DFT results

TiFeCl$_6$, two-dimensional crystal by optB86b-vdW -> VBM depth below vacuum 5.87 eV
indium monosulfide, two-dimensional crystal by PBE+D3 -> VBM depth below vacuum 6.28 eV
Ga3Se2S, sheet, +3% biaxial strain in its plane by PBE -> VBM depth below vacuum 5.84 eV
Bi2Sb2SeTe5, sheet, +3% uniaxial strain along a shortest lattice vector by PBEsol -> VBM depth below vacuum 5.24 eV
mercuric chloride, two-dimensional crystal by LDA -> VBM depth below vacuum 7.57 eV
Sb$_2$SeTe$_2$, two-dimensional crystal, uniaxial strain of -1.5% parallel to the shortest primitive vector by r²SCAN+D3(BJ) (remark: doubtful) -> VBM depth below vacuum 5.04 eV
NbSI$_2$, two-dimensional crystal by LDA -> VBM depth below vacuum 5.43 eV
Cu$_2$WS$_2$Se$_2$, two-dimensional crystal, isotropic in-plane strain of -0.8% by PBE (remark: doubtful) -> VBM depth below vacuum 5.52 eV
V2O5, sheet, -0.75% biaxial strain in its plane by revPBE -> VBM depth below vacuum 8.53 eV
Hf$_2$Se$_3$S$_3$, two-dimensional crystal by PBE+SOC (remark: doubtful) -> VBM depth below vacuum 5.64 eV
Bi$_4$S$_3$Te$_3$, two-dimensional crystal, +3% in-plane uniaxial strain perpendicular to the shortest lattice vector by PBE (remark: doubtful) -> VBM depth below vacuum 5.33 eV
tin diselenide, two-dimensional crystal, isotropic in-plane strain of +3% by HSE06 -> VBM depth below vacuum 6.76 eV
In2TeSe, sheet, +3% biaxial strain in its plane by PBEsol (remark: doubtful) -> VBM depth below vacuum 5.76 eV
bismuth sulfide, two-dimensional crystal, uniaxial Δa/a$_0$ = +6% at fixed transverse dimensions, with a the shortest lattice vector by PBE+D3 -> VBM depth below vacuum 6.48 eV
SnBiSbS$_4$, two-dimensional crystal by r2SCAN (remark: doubtful) -> VBM depth below vacuum 6.03 eV
Sn$_3$SO$_6$, two-dimensional crystal, constrained to the Pb$_3$SO$_6$ lattice by PBEsol -> VBM depth below vacuum 5.82 eV